DFT (r2SCAN) predicts that UAuGe (space group P6₃/mmc) has a net spin moment of 0.00 μ_B/atom.
r2SCAN+U predicts that Ba₃FeSb₂O₉ (space group C2/m) has a mean net atomic charge of Ba from Bader analysis of 1.59 e, a mean net atomic charge of Fe from Bader analysis of 1.54 e, a mean net atomic charge of Sb from Bader analysis of 2.99 e and a mean net atomic charge of O from Bader analysis of -1.37 e.
DFT (r2SCAN) gives Y3ScMg (space group C2/m) a stiffness coefficient c44 of 25.9 GPa, a stiffness coefficient c55 of 29.2 GPa, a stiffness coefficient c66 of 26.6 GPa, a stiffness coefficient c15 of -0.5 GPa, a stiffness coefficient c25 of 0.1 GPa and a stiffness coefficient c35 of 1.0 GPa.
hybrid DFT (HSE06) gives CsTl₂HCl₄ (space group Fmm2) a theoretical lowest direct bandgap of 2.88 eV, a theoretical band-gap energy (incl. SOC) of 2.46 eV and a theoretical minimum direct band gap with spin-orbit coupling of 2.61 eV.
hybrid DFT (HSE06) predicts that CrTiMoO₆ (space group P4₂nm) has a theoretical lowest direct bandgap of 1.59 eV.
hybrid DFT (HSE06) predicts that KMn₃FeO₈ (space group Cm) has a largest unsigned sphere-projected magnetic moment among iron sites of 3.97 Bohr magnetons, a largest unsigned sphere-projected magnetic moment among manganese sites of 2.62 Bohr magnetons and a largest unsigned sphere-projected magnetic moment among oxygen sites of 0.23 Bohr magnetons.
r2SCAN+rVV10 gives MgGa2Br8 (space group C2/m) a hole effective mass along the b axis of 1.1 m0, an effective mass of holes at an angle of 21° to [101] of 5.1 m0 and an effective mass of holes at an angle of 18° to [10−1] of 7.8 m0.
hybrid DFT (HSE06) gives Cs₄H₂IBr (space group P2/m) a theoretical energy gap of 3.94 eV.
DFT (r2SCAN) predicts that NbV₄N₂ (space group C2/m) has an average interband ε₂ between 800 and 2500 nm of 49.
DFT (r2SCAN) gives La4MgRu (space group F-43m) an Im ε_inter at ħω = 3 eV of 13 and an Im ε_inter at ħω = 5 eV of 4.6.
DFT (r2SCAN) predicts that NiRuP (space group F-43m) has an Im ε_inter at ħω = 3 eV of 9.6 and an Im ε_inter at ħω = 5 eV of 12.
hybrid DFT (HSE06) gives NbNiTeSe (space group Pmna) a theoretical band-gap energy (incl. SOC) of 0.00 eV.